Simulation summary

compound; symmetry; case; functional; remark; result
rearranged form of bare monoclinic HfO2(001), then modified (added HCl: 0.9 per nm²); -; recoil ejection of HfCl from the surface, kick along the outward normal to the group HfCl as a whole with ligands that it shared with its neighbours, which has 5 Hf-O and 1 Cl-Hf bonds to the surface and whose Hf lies 1.97 Å below the highest atom, 1.06 nm² cell at 0 K; r2SCAN meta-GGA; not checked against measurements; unrelaxed removal energy of neutral HfCl (all atoms fixed) 20.93 eV
bare W(110) surface; -; "surface W atom (bonded to 10 W, and to O of the adsorbate; 0.3 Å above the adsorbate-free surface's top heavy atom) beside intact adsorbed O2, coverage 0.88 per nm²"; PBEsol ΔSCF on r2SCAN+rVV10 geometries; "its lab check passed, but had no case like this; at best metastable, as a reacted form is lower"; "binding energy of the W 4f7/2 photoemission line (zero at the Fermi level, calibrated using one measured line) 31.55 eV; tungsten 4f7/2 core-electron binding energy shift (ΔCEBE) from the same level in the substrate 0.16 eV"
gas-phase ligand exchange between SiH(CH3)3 and SiH3N(CH3)2 to give SiH(CH3)2(N(CH3)2) and SiH3CH3; -; -; ωB97M-V//ωB97X-D3(BJ); not checked against measurements; "heat of reaction ΔH at 298 K -6.4 kJ/mol; reaction Gibbs energy Δ_rG at 100 °C and 1 bar -5.6 kJ/mol; reaction Gibbs energy Δ_rG at 200 °C and 1 bar -5.0 kJ/mol; reaction Gibbs energy Δ_rG at 300 °C and 1 bar -4.3 kJ/mol; reaction Gibbs energy Δ_rG at 400 °C and 1 bar -3.5 kJ/mol"
a rearranged form of hydroxylated tetragonal SrTiO3(001), SrO-ended, with OH that bridge two Sr and lattice OH, after replacing 3.3 OH per nm² by Br; -; 1.21 nm² cell; r2SCAN+rVV10; -; "q_Br from Bader charge analysis, averaged over added Br with 2 Sr in the first coordination shell -0.76 e; mean Br-Sr bond length for added bromine bonded to 2 Sr 3.073 Å"
adsorbed AlH(CH3)2 on Al3Sc(111) (mixed Al/Sc termination, N(CH3)2 precoverage 4.3 nm⁻²); -; 1.16 nm² cell; optB88-vdW//rev-vdW-DF2; "the same calculation in rev-vdW-DF2 missed its lab check on clean surfaces; an adsorbed state may be short-lived; it binds differently on the clean surface"; E_ads − E_ads(clean surface), positive if weaker -0.10 eV
HZO; Pc, monoclinic; aluminum–tungsten defect pair (AlZr–WHf), polar orthorhombic phase, Hf and Zr in alternate (001) planes, charge -2, spin 3/2, about C1 symmetry, nucleus: Zr with 7 O at 2.05 to 2.24 Å, 3.42 Å from the atom with the most spin; PBEsol on HSE06 geometries; "hardly checked against measurements for such a metal; the isotropic part is numerically unsure by about 3 MHz; the isotropic part lacks core polarization"; a_iso(⁹¹Zr) -6.55 MHz
gas-phase dissociation AlCl3(PMe3) → AlCl2(PMe3) + Cl; -; -; CCSD(T)//ωB97X-D3(BJ); not checked against measurements; energy required to break the bond at T = 0 K 5.30 eV
V_O–H complex near the a-ZrO2/a-Al2O3 interface; -; 1.9 Å into the amorphous Al2O3 from interface 1; HISS; "one site in one model; a lower structure may be missing; the passivant doesn't stay bonded at the defect; includes a wider rearrangement of the stack; not checked against measurements"; "energy required to remove the H atom to a free atom, with the Fermi level at the VBM of amorphous ZrO2 5.83 eV; energy released on binding a free H atom, with the Fermi level at mid-gap of amorphous ZrO2 2.90 eV"
gas-phase ligand exchange W((CH3)3CN)2(N(CH3)2)2 + BH3 → WH((CH3)3CN)2(N(CH3)2) + BH2N(CH3)2; -; -; PW6B95-D3(BJ)//ωB97X-D3(BJ); not checked against measurements; heat of reaction ΔH at 298 K -107.3 kJ/mol
magnesium aluminate spinel; Fd-3m, cubic; zirconium at the aluminum position (ZrAl); DD-RSH-CAM; -; "shortest Zr–O bond length, q = +1 2.05 Å; magnitude of the Zr displacement from its lattice site for defect charge +1 0.00 Å; shortest Zr–O bond length, q = 0 2.08 Å; magnitude of the Zr displacement from its lattice site for defect charge 0 0.00 Å; shortest Zr–O bond length, q = -1 2.17 Å; magnitude of the Zr displacement from its lattice site for defect charge -1 0.07 Å"
nickel; Fm-3m, cubic; phosphorus in an interstitial position (P_i), ferromagnetic, most stable site, P next to 6 Ni, P taken from P2 gas; r2SCAN on rescaled RPBE geometries; "not checked against measurements; this functional tends to overestimate metals' moments"; "solution energy E_sol excluding zero-point energy 0.84 eV; heat of solution with the ZPE correction calculated in RPBE 0.89 eV"
amorphous In-Zn oxide (In:Zn = 1:5); -; "Zn atom (bonded to 4 O; 2.99 Å from the defect) at interstitial H (charge -1; as a hydroxyl; nearest metals Zn at 2.4 Å, Zn at 2.5 Å, Zn at 2.7 Å, Zn at 2.8 Å and Zn at 2.8 Å)"; HSE06 on r2SCAN geometries; "such values missed their lab check; a learned potential made the glass; it may ionize in a larger cell; metals trap two of the electrons, and in HSE06 such forms are almost never as stable as charge +1; the sign means little, as η is near 1"; electric quadrupole interaction constant C_Q(⁶⁷Zn) 16.8 MHz
Si(100)-(2×1), with one Cl on each dimer atom; -; "etch step (*Si)2(*SiCl)SiCl + Cl2(g) → (*Si)2SiCl2 + *SiCl2 (Cl2 breaking the Si-Si dimer bond; biaxially strained by -2%), 1.14 nm² cell"; RPBE//r2SCAN+rVV10; not checked against measurements; "adsorption energy ΔE_ads of the unreacted species (more negative = more strongly bound) 0.11 eV; reaction energy ΔE_r (product relative to isolated reactants) 0.40 eV"
indium gallium oxide (amorphous, 1 In per 2 Ga); -; "Ga atom (bonded to 4 O; to 5 O without the defect; 2.55 Å from the defect) at an O vacancy (charge 0; the missing O was bonded to 2 In and 2 Ga; nearest metals Ga at 1.5 Å, In at 1.8 Å, In at 2.2 Å, Ga at 2.5 Å and Ga at 3.7 Å)"; HSE06 on r2SCAN geometries; "such values missed their lab check; a learned potential made the glass"; ⁷¹Ga quadrupole coupling constant (C_Q) 24.3 MHz
romarchite (tin monoxide); -; fluorine–sodium defect pair (FO–NaSn), charge 0, atom: O with 3 Sn at 2.14 to 2.16 Å and 1 Na at 2.27 Å, 2.3 Å from the defect; HSE06 ΔSCF on r2SCAN geometries; such values missed their lab check; change in oxygen 1s binding energy from its perfect-crystal value -0.32 eV
MoS2; P63/mmc; 2H polytype, in shear on (10-10) along [-12-10], other stresses relaxed; r2SCAN+rVV10; past the first instability in r2SCAN+rVV10; "strain along the plane normal under 17.5% shear 3.0 %; strain along the plane normal under 21% shear 4.1 %; strain along the plane normal under 24.5% shear 5.3 %"
Ir; Fm-3m; Ti-H pair (Ti on Ir's site and interstitial H), 108-site supercell; r2SCAN meta-GGA; "not checked against measurements; only an order of magnitude, with no vibrational entropy"; "log10 of the equilibrium association constant K = [XY]/([X][Y]) in dilute solution at 100 °C (pair and free-solute concentrations per host atom) 3.1; log10 of the equilibrium association constant K = [XY]/([X][Y]) in dilute solution at 400 °C (pair and free-solute concentrations per host atom) 2.3"
otherwise clean InP(110) surface; -; "reaction Ga(CH3)2* → GaCH3* + CH3* (decomposition of an adsorbed fragment; the group's CH3 moves to a surface In atom that is bonded to its site, and its Ga atom bonds to a surface P atom that is two bonds from its site) at two bonded surface atoms (In-CH3 and P-Ga(CH3)2), 1.47 nm² cell"; transition-state theory on RPBE//r2SCAN+rVV10; r2SCAN+rVV10 missed its lab check on barriers; "log10 of the rate coefficient for crossing the barrier, in s⁻¹, at 400 °C 6.6; log10 of the rate coefficient for crossing the barrier, in s⁻¹, at 550 °C 7.7; log10 of the rate coefficient for crossing the barrier, in s⁻¹, at 700 °C 8.5"
tungsten disilicide; I4/mmm, tetragonal; nitrogen trapped by the tungsten vacancy, N next to 4 Si, including the vacancy's formation, N taken from N2 gas, removed W referred to the pure element; r2SCAN meta-GGA; "not checked against measurements; vacancy energies converge slowly with the cell's size in this crystal"; "solution energy E_sol excluding zero-point energy 3.77 eV; ZPE-corrected solution energy 3.80 eV"
rhombohedral InGaZnO4 (R3m) with P substituting for 11.1% of the Ga (1.4×10²¹ dopants per cm³); -; crystal with Ga and Zn in separate layers, periodic array of neutral dopants, at the undoped r2SCAN lattice, site symmetry m, no spin-orbit coupling; r2SCAN meta-GGA; "the same calculation in HSE06 missed its lab check; another form is close in energy, and other methods may prefer it"; "optical effective mass along the c axis (undoped host, rigid bands, same electron concentration) 1.01 m_0; Drude effective mass transverse to the c axis of the dopant-free host with the same number of electrons in rigid bands 0.540 m_0"
cubic rocksalt (B1) GaN with zinc and germanium substituting 4.17% and 4.17% of the cations, respectively; -; stress-free, one quasi-random Ga44Zn2Ge2N48 cell; DFT (PBEsol); the same calculation in r2SCAN+rVV10 missed its lab check; relative energy with respect to the wurtzite phase 842.0 meV per formula unit
gallium zinc oxide (amorphous, 1 Ga per 1 Zn); -; O atom (bonded to 2 Ga and 1 Zn at 1.87 to 1.97 Å), defect-free, quenched sample 3; LAK on r2SCAN geometries; "such values missed their lab check; a learned potential made the glass"; ¹⁷O quadrupolar coupling constant C_Q 3.69 MHz
amorphous Si4O5N2 network; -; one NH3 molecule, at one cell's bottleneck, in a ring of 8 Si, 3 N and 5 O atoms, centred 2.03 Å from the nearest atom of the undisturbed glass, closest contact H to O 1.94 Å; r2SCAN+rVV10; "a learned potential made the glass; a lower path may be missing"; "site-to-site jump distance across the barrier 1.3 Å; greatest start-to-end displacement of an atom of the glass matrix in the activated hop 0.8 Å; diffusion barrier of that individual hop from its less stable site, with coarser settings 0.61 eV; energy barrier for that single jump from its lower-energy side at coarser settings 1.15 eV"
indium zinc oxide (amorphous, 1 In per 3 Zn); -; "O atom (bonded to 2 In and 2 Zn; 3.63 Å from the defect) at an O vacancy (charge +2; the missing O was bonded to 3 In and 1 Zn; nearest metals In at 2.0 Å, Zn at 2.3 Å, In at 2.4 Å, In at 2.7 Å and In at 3.5 Å)"; LAK on r2SCAN geometries; "such values missed their lab check; a learned potential made the glass; includes a lasting rearrangement of the glass"; ¹⁷O quadrupolar coupling constant C_Q 1.30 MHz